Computed values

When the vapor-phase ligand metathesis of TaH2Br3 with SiH4 giving TaH3Br2 and SiH3Br is calculated with transition-state theory with Eckart tunneling on PBE0-D3(BJ)//ωB97X-D3(BJ) (remark: not checked against measurements), the log₁₀ of the rate coefficient in cm³ molecule⁻¹ s⁻¹ at 100 °C in the high-pressure limit is -23.7, the log₁₀ of the rate coefficient in cm³ molecule⁻¹ s⁻¹ at 200 °C in the high-pressure limit is -21.5, the log₁₀ of the rate coefficient in cm³ molecule⁻¹ s⁻¹ at 300 °C in the high-pressure limit is -20.0 and the log₁₀ of the rate coefficient in cm³ molecule⁻¹ s⁻¹ at 400 °C in the high-pressure limit is -19.0.

We ran transition-state theory with Eckart tunneling on CCSD(T)//ωB97X-D3(BJ) (ωB97X-V for some structures) on the homogeneous gas-phase protolytic reaction between WH(O)Cl3 and H2 producing WH2(O)Cl2 and HCl (remark: the same calculation in ωB97M-V missed its lab check on rates; its basis overbinds saddles with such heavy atoms, so the barrier is probably too low) and found that its log₁₀ of the rate coefficient in cm³ molecule⁻¹ s⁻¹ at 100 °C in the high-pressure limit is -27.9, its log₁₀ of the rate coefficient in cm³ molecule⁻¹ s⁻¹ at 200 °C in the high-pressure limit is -24.6, its log₁₀ of the rate coefficient in cm³ molecule⁻¹ s⁻¹ at 300 °C in the high-pressure limit is -22.4 and its log₁₀ of the rate coefficient in cm³ molecule⁻¹ s⁻¹ at 400 °C in the high-pressure limit is -20.8.

We ran transition-state theory with Eckart tunneling on ωB97M-V//ωB97X-D3(BJ) on the gas-phase abstraction ScBr3 + GeH3 → ScBr2 + GeH3Br (remark: not checked against measurements; in ωB97M-V at 300 °C it's limited by the products' separation, so only an upper bound; a lower saddle may exist; overstated, as the saddle lies below the reactants) and found that its log₁₀ of the rate coefficient in cm³ molecule⁻¹ s⁻¹ at 100 °C in the high-pressure limit is -18.3, its log₁₀ of the rate coefficient in cm³ molecule⁻¹ s⁻¹ at 200 °C in the high-pressure limit is -16.5, its log₁₀ of the rate coefficient in cm³ molecule⁻¹ s⁻¹ at 300 °C in the high-pressure limit is -15.2 and its log₁₀ of the rate coefficient in cm³ molecule⁻¹ s⁻¹ at 400 °C in the high-pressure limit is -14.4.

When the formation of Ru(CH2CHCH2)2(NH2)2 from Ru(CH2CHCH2)2 and N2H4 by gas-phase oxidative addition is calculated with transition-state theory with Eckart tunneling on PBE0-D3(BJ)//ωB97X-D3(BJ) (remark: the same calculation in ωB97M-V missed its lab check on rates; spin-contaminated; may be far slower at low pressure), the log₁₀ of the rate coefficient in cm³ molecule⁻¹ s⁻¹ at 100 °C in the high-pressure limit is -17.9, the log₁₀ of the rate coefficient in cm³ molecule⁻¹ s⁻¹ at 200 °C in the high-pressure limit is -17.3, the log₁₀ of the rate coefficient in cm³ molecule⁻¹ s⁻¹ at 300 °C in the high-pressure limit is -16.8 and the log₁₀ of the rate coefficient in cm³ molecule⁻¹ s⁻¹ at 400 °C in the high-pressure limit is -16.4.

We ran transition-state theory with Eckart tunneling on ωB97M-V//ωB97X-D3(BJ) on the abstraction RhH(PF3)4(g) + H(g) → Rh(PF3)4(g) + H2(g) (remark: not checked against measurements) and found that its log₁₀ of the rate coefficient in cm³ molecule⁻¹ s⁻¹ at 100 °C in the high-pressure limit is -11.2, its log₁₀ of the rate coefficient in cm³ molecule⁻¹ s⁻¹ at 200 °C in the high-pressure limit is -11.0, its log₁₀ of the rate coefficient in cm³ molecule⁻¹ s⁻¹ at 300 °C in the high-pressure limit is -10.9 and its log₁₀ of the rate coefficient in cm³ molecule⁻¹ s⁻¹ at 400 °C in the high-pressure limit is -10.7.

We ran transition-state theory with Eckart tunneling on CCSD(T)//ωB97X-D3(BJ) on the gas-phase silylation CuI + SiHCl3 → Cu(SiCl3) + HI (remark: not checked against measurements; its basis overbinds saddles with such heavy atoms, so the barrier is probably too low) and found that its log₁₀ of the rate coefficient in cm³ molecule⁻¹ s⁻¹ at 100 °C in the high-pressure limit is -23.2, its log₁₀ of the rate coefficient in cm³ molecule⁻¹ s⁻¹ at 200 °C in the high-pressure limit is -20.6, its log₁₀ of the rate coefficient in cm³ molecule⁻¹ s⁻¹ at 300 °C in the high-pressure limit is -19.1 and its log₁₀ of the rate coefficient in cm³ molecule⁻¹ s⁻¹ at 400 °C in the high-pressure limit is -18.2.

When the gas-phase silylation ScCl3 + Si2Cl6 → Sc(SiCl3)Cl2 + SiCl4 is calculated with transition-state theory with Eckart tunneling on PBE0-D3(BJ)//ωB97X-D3(BJ) (remark: not checked against measurements), the log₁₀ of the rate coefficient in cm³ molecule⁻¹ s⁻¹ at 100 °C in the high-pressure limit is -24.8, the log₁₀ of the rate coefficient in cm³ molecule⁻¹ s⁻¹ at 200 °C in the high-pressure limit is -22.8, the log₁₀ of the rate coefficient in cm³ molecule⁻¹ s⁻¹ at 300 °C in the high-pressure limit is -21.5 and the log₁₀ of the rate coefficient in cm³ molecule⁻¹ s⁻¹ at 400 °C in the high-pressure limit is -20.6.

We ran transition-state theory with Eckart tunneling on ωB97M-V//ωB97X-D3(BJ) on the reaction NbBr5(g) + SiHCl3(g) → Nb(SiCl3)Br4(g) + HBr(g) (remark: not checked against measurements) and found that its log₁₀ of the rate coefficient in cm³ molecule⁻¹ s⁻¹ at 100 °C in the high-pressure limit is -33.1, its log₁₀ of the rate coefficient in cm³ molecule⁻¹ s⁻¹ at 200 °C in the high-pressure limit is -29.5, its log₁₀ of the rate coefficient in cm³ molecule⁻¹ s⁻¹ at 300 °C in the high-pressure limit is -27.0 and its log₁₀ of the rate coefficient in cm³ molecule⁻¹ s⁻¹ at 400 °C in the high-pressure limit is -25.3.